Simulation summary

Task: estimate the DFT-r2SCAN result for ZnPd7Ca2P3 in I-4m2.
Answer: G-modulus 43 GPa and modulus of elasticity in tension 116 GPa